Computed values

Q: What does transition-state theory on RPBE with PBEsol's prefactor give for a single Cu adatom on Cu(100) with Ti in a quarter of its top layer (remark: not checked against measurements; the added element's arrangement is assumed; the prefactor is assumed, and may be tenfold off)?
A: The rate per path of exchange with a surface atom (25 °C) is 6e+07 s⁻¹, the rate per path of exchange with a surface atom (100 °C) is 5.9e+08 s⁻¹, the rate per path of exchange with a surface atom (250 °C) is 7.9e+09 s⁻¹ and the rate per path of exchange with a surface atom (400 °C) is 3.3e+10 s⁻¹.